Simulation summary

| Crystal | Case | Theory | Remark | Result |
|---|---|---|---|---|
| reaction Al(C2H5)2(Cp)* → Al(C2H5)(Cp)* + C2H5* on Al-terminated θ-CuAl2(001) | - | harmonic transition-state theory on rev-vdW-DF2 | this method missed its lab check on barriers; a bond is so stretched that an adsorbate may be little more than its pieces | log10 of the backward rate constant in s⁻¹ (300 °C, per site at unit coverages) 6.8 |
| amorphous In-Ga-Zn oxide (In:Ga:Zn = 1:1:2) | In atom (neighbours O at 2.06, 2.10, 2.31 and 2.32 Å; H at 1.72 Å; nearest metal Zn at 3.08 Å; 1.72 Å from the defect) at an O vacancy holding one H (charge +1; as H on metal; the missing O was bonded to 2 In and 2 Zn; nearest metals In at 1.9 Å, Zn at 2.5 Å, In at 2.6 Å, Zn at 3.0 Å and Zn at 3.4 Å) | r²SCAN ΔSCF | not checked against measurements; a learned potential made the glass; without the cell's charged background, about 0.2 eV higher per unit of positive charge | core-level In 3d binding-energy shift (relative to its element's mean in the defect-free film) 0.20 eV |